Within PBEsol on HSE06 geometries, Ti on the Hf site paired with Lu on the Hf site in monoclinic hafnium oxide (net charge +1, spin quantum number 1, approx. C1 local symmetry) is found to have a net spin on all the Hf atoms of -0.07 electrons, a net spin on all the Lu atoms of 0.01 electrons, a net spin on all the O atoms of 2.08 electrons and a net spin on all the Ti atoms of -0.03 electrons.